Calculated properties

r²SCAN+rVV10 gives CF<sub>2</sub> adsorbate on Si(110) with a complete Si–H termination layer (coverage 0.80 per nm², intact) (remark: at best metastable, as a reacted form is lower in r2SCAN+rVV10; a bond of the surface opens) an adsorption-induced vacuum level shift of 0.28 eV.
r²SCAN+rVV10 predicts that Si<sub>5</sub>H<sub>12</sub> adsorbed on hydroxylated α-cristobalite SiO<sub>2</sub>(101) with 4.9 single Si–OH groups per nm² (coverage 0.61 per nm², intact) has an adsorption-induced vacuum level shift of 0.03 eV.
r²SCAN+rVV10 gives Si<sub>2</sub>H<sub>6</sub> adsorbed at the bare (0001) face of α-Al<sub>2</sub>O<sub>3</sub> (coverage 0.73 per nm², intact) (remark: at best metastable, as a reacted form is lower in r2SCAN+rVV10) an adsorption-induced vacuum level shift of -0.45 eV.